Calculated properties

monoclinic Ga7As5Sb2 (space group Cm), As_{Ga}[0] (site 2 of 7), relative to the pure elements, supercell of 42 atoms by optB88-vdW (remark: doubtful: it includes the strain energy of another functional's geometry) → ΔE_f 1.99 eV
Si2CN4 (space group Pc) by r2SCANh → calculated widest gap in the density of states around E_F 5.720 eV, calculated energy gap between occupied and unoccupied states 5.720 eV
triclinic Ca4Sr4Ba5 (space group P-1) by GGA-PBEsol → average DOS within approximately ±0.4 eV of the Fermi level 1.389 states/eV per atom
tetragonal Sc4BBi2 (space group I4/mmm), Sb_{Bi}, 1-in-10 replacement by r²SCAN → substitution energy E_sub -0.51 eV
monoclinic ordered WS1.5Te0.5 (space group C2/m), two-dimensional structure, number of layers: 2 by r2SCAN+SOC → ionization potential (IP) 4.38 eV
trigonal NiPt2PdGe2 (space group P3m1), (11-20) facet, 4.0 Å thick film by r²SCAN → calculated bandgap 0.00 eV
tetragonal Ag3AuSc2 (space group P4mm), W_{Sc} (next to 9 Ag and 1 Au), 1-in-8 replacement by r²SCAN → substitution energy E_sub 3.94 eV
cubic AlNi2Mg (space group Fm-3m), (110) facet, 8.3 Å thick film by HSE06 → work function φ 4.35 eV
monoclinic CuBaBSe3 (space group C2/m), (001) facet, 7.1 Å thick film by GGA-PBEsol → specific surface energy 0.14 J/m^2
monoclinic ordered Sc0.625Al0.375N (space group P2/m), V_{Sc}[0] (site 2 of 4), 32 atoms per supercell by HSE06 (remark: doubtful: the run may have ended in a false, metastable or unconverged electronic or spin state) → calculated widest gap in the density of states around E_F 1.813 eV, total spin moment per cell 0.000 μ_B, largest atomic spin magnetic moment 0.005 μ_B
monoclinic Ga3PAs2 (space group C2), (100) facet, 5.9 Å thick film by r²SCAN → mean nearest-neighbor separation 2.381 Å, height difference between the highest and lowest nuclei in the film 4.506 Å, shortest nearest-neighbor distance 2.326 Å
tetragonal AgMg2BaSi (space group I4mm) by r²SCAN → a-axis length 4.581 Å, unit cell dimension c 12.02 Å
wurtzite InAs (space group P63mc), Nb substituting for In, 1 in 18 by r2SCAN+D3(BJ) (remark: doubtful: the moment doesn't fit the electron count, so bands are partly filled on this k-mesh) → total spin moment per cell 1.75 μ_B, largest atomic spin magnetic moment 1.151 μ_B
rock-salt ScSe, vanadium-for-scandium substitution, 1-in-16 replacement by r²SCAN → a-axis length 5.456 Å, mean dopant–neighbour distance over the 6 closest atoms 2.669 Å, per-atom volume change ΔV/V_0 -0.285 %
tetragonal Ti2MgO4 (space group I41/amd), Pb_{Ti}, 1-in-8 replacement by optPBE-vdW (remark: doubtful: it includes the strain energy of another functional's geometry) → substitution energy E_sub 5.33 eV
monoclinic WTa4C5 (space group C2/m), (100) facet, 9.0 Å thick film by MACE-MPA-0 (machine-learned potential) → specific surface energy 2.86 J/m^2
Ti2Ru3Sb2 (space group R3m) by SevenNet-0 (machine-learned potential) → heat of formation -0.57 eV atom⁻¹
tetragonal CoTa4P (space group I422), As_{P}, 1-in-4 replacement by PBEsol+DMFT → maximum long-time d-shell magnetic moment in the paramagnetic phase 0.123 μ_B, largest instantaneous d-shell moment m_inst 1.464 μ_B
tetragonal SnRu2Mg2 (space group P4/mbm), (100) facet, 6.6 Å thick film by r²SCAN → average DOS within approximately ±0.2 eV of the Fermi level 0.824 states/eV per atom
rhombohedral Lu4Sr3O9 (space group R3) by r²SCAN → reciprocal of the direction-averaged inverse hole effective mass 1.292 m_0
WV2IrO8 (space group Imm2), (100) surface, 9.8 Å film by vdW-DF-C09 → average DOS within approximately ±0.2 eV of the Fermi level 0.232 states/eV per atom, near-E_F spin polarization 19.81 %, largest atomic spin magnetic moment 1.444 μ_B
tetragonal ordered CdSe0.2Te0.8 (space group I-4m2), (100) facet, 9.1 Å thick film by GGA-PBEsol → ionization potential (IP) 5.31 eV
trigonal ordered Ga0.25Al0.75P0.75Sb0.25 (space group P3m1), V_{Al}[0] (next to 4 P), 32 atoms per supercell by GGA-PBEsol (remark: doubtful: the moment doesn't fit the electron count, so bands are partly filled on this k-mesh) → total spin moment per cell 0.766 μ_B, largest atomic spin magnetic moment 0.099 μ_B
PtSn2S5Se, two-dimensional structure by EV93 → calculated widest gap in the density of states around E_F 1.750 eV, calculated energy gap between occupied and unoccupied states 1.750 eV